{"formula": "freestanding (110)-oriented rutile TiO2 (P42/mnm) film 6 cation layers thick", "case": "2×1 cell, bare, doped with 1 La for Ti and 1 interstitial H per 38 Å² cell, dopants in the outermost cation layer", "xc": "r2SCAN on r2SCAN+rVV10 geometries", "remark": "not checked against measurements", "solution energy (taking up hexagonal La2O3 and H2O and giving off rutile TiO2) [eV per La]": -0.203, "change on doping in the vacuum-level step (face near the dopants minus far face) [eV]": -2.72}
{"formula": "epitaxial Al0.25Ga0.75N on GaN(0001) with no misfit strain relaxation", "case": "Ga atom (bonded to 1 H at 1.83 Å and 4 N at 1.97 to 2.03 Å; bonded to the added H; 6.1 Å into the GaN from the interface at the Ga face (0001) of GaN) at interstitial H (charge -1; 5.5 Å into the GaN from the interface at the Ga face (0001) of GaN) in a stack", "xc": "PBEsol ΔSCF on HSE06 geometries", "remark": "atoms' shifts narrowly missed their lab check; one small model of the interface; the alloy is an ordered stand-in", "core-level Ga 2p binding-energy shift (relative to the same atom without the defect) [eV]": -0.67, "final-state (screening) part of the Ga 2p shift (relative to the same atom without the defect) [eV]": -0.02}
{"formula": "amorphous Ga-Zn oxide (Ga:Zn = 1:5)", "case": "Zn atom (bonded to 4 O; 2.45 Å from the defect) at interstitial H (charge -1; as H on metal; nearest metals Zn at 1.6 Å, Zn at 1.7 Å, Zn at 2.4 Å, Zn at 2.4 Å and Zn at 3.0 Å)", "xc": "LAK on r2SCAN geometries", "remark": "such values missed their lab check; a learned potential made the glass; usually not the lowest form at this charge", "quadrupole coupling C_Q of ⁶⁷Zn [MHz]": 37.0}
{"formula": "the reaction Al(CH3)3* → Al(CH3)2* + CH3* on Al-terminated θ-CuAl2(001) precovered with 1.1 iPr-amd per nm²", "case": "1.83 nm² cell, iPr-amd: N,N'-diisopropylacetamidinate", "xc": "rev-vdW-DF2", "remark": "this method missed its lab check on clean surfaces' barriers", "activation barrier from the adsorbed reactant [eV]": 0.32, "reverse activation barrier from the separately adsorbed products [eV]": 0.44, "energy of the transition state relative to the gas-phase reactant [eV]": -0.67}
{"formula": "MgO", "case": "Mg vacancy defect paired with a Sc dopant on a Mg site, charge 0, spin 1/2, about Cs symmetry, nucleus: Mg with 6 O at 2.01 to 2.22 Å, 2.22 Å from the atom with the most spin", "xc": "DD-PBE0 on HSE06 geometries", "remark": "HSE06, which gave the structure, may spread the hole too far; the isotropic part lacks core polarization", "isotropic ²⁵Mg hyperfine coupling a [MHz]": 5.04, "axial ²⁵Mg hyperfine coupling b (A∥ = a + 2b) [MHz]": -0.95}
{"formula": "HfN", "sg": "Fm-3m", "case": "free-standing 1.17 nm thick (111) film, 9 atomic layers, both faces Hf-terminated, 300 K, current along [1-21]", "xc": "RPBE on rescaled r2SCAN geometries", "remark": "not checked against measurements; functionals differ widely on its moments", "ballistic conductance per width (Fermi level shifted by -0.2 eV) [G₀/nm]": 11.4, "ballistic conductance per width (Fermi level shifted by -0.1 eV) [G₀/nm]": 10.5, "ballistic conductance per width (Fermi level shifted by +0.1 eV) [G₀/nm]": 9.48, "ballistic conductance per width (Fermi level shifted by +0.2 eV) [G₀/nm]": 10.5}
{"formula": "otherwise H-covered diamond(111)", "case": "reaction H(g) + SiH2Cl* → SiH2* + HCl(g) (abstraction by a radical) at a surface C atom, a neighbouring C bears H, 0.88 nm² cell", "xc": "RPBE//r2SCAN+rVV10", "remark": "r2SCAN+rVV10 missed its lab check on barriers", "activation barrier (from the adsorbed state) [eV]": 0.25, "transition-state energy (relative to the separated reactants) [eV]": 0.33, "reverse barrier (from the adsorbed products) [eV]": 0.63, "overall barrier (largest rise from any state to a later one, desorption included) [eV]": 0.33}
{"formula": "MoCl5 adsorbed on fluorinated wurtzite ZnO(10-10), with 11.9 F per nm²", "case": "coverage 0.75 per nm², reacted: split into MoCl4 (on O and Zn) and Cl (on Zn), 1 Mo-Cl bond opened", "xc": "ωB97M-V//r2SCAN+rVV10", "remark": "not checked against measurements; the surface is metastable, as it has a lower form; other products may be lower", "reactive adsorption energy from the gas (negative if exothermic) [eV]": -2.86}